First-principles data

crystal	space group	case	functional	result
Co-Be-Al compound CoBe$_{2}$Al$_{4}$	Cmcm, #63	-	r2SCAN	formation energy -0.15 eV/atom
barium lead oxide BaPb$_{2}$O	P4/nmm, #129	-	a learned potential, harmonic, on a structure that the potential relaxed and DFT didn't	lowest optical phonon at Γ (negative if imaginary) by a learned potential 27 cm⁻¹; highest phonon at Γ without the LO shift by a learned potential 296 cm⁻¹; lowest phonon among the waves that double the cell (negative if imaginary) by a learned potential -27 cm⁻¹; most imaginary phonon (negative, or 0 if there is none) by a learned potential -27 cm⁻¹; top of the phonon spectrum by a learned potential 347 cm⁻¹
cesium barium vanadium selenide CsBaVSe$_{4}$	Pnma, #62	-	r2SCAN	density 4.38 g/cm³; energy above competing phases -59 meV/atom; cohesive energy 4.00 eV/atom
Ni-Zn-Al compound NiZnAl$_{4}$	P4/mcc, #124	(100) surface, spin polarization neglected	r2SCAN	surface energy 1.22 J/m2